Computed values

Compound; Case; Theory; Remark; Segregation energy relative to the film center (negative if favorable) [eV per La]
a free-standing (001) film of 6 cation layers cut from polar orthorhombic (Pca21) Hf0.5Zr0.5O2; polar axis c, Hf and Zr in alternate planes, 1×2 cell, with 2 × (OH⁻ added on the positive face and H⁺ added on the negative face), doped with 1 La for Hf and 1 F for O per 53 Å² cell, dopants in the outermost cation layer at the polarization's negative face; LDA on r2SCAN+rVV10 geometries; "the same calculation in r2SCAN+rVV10 missed its lab check; includes a lasting rearrangement of the host with the dopants in the middle; includes a rearrangement of a face with the dopants in the middle"; -1.838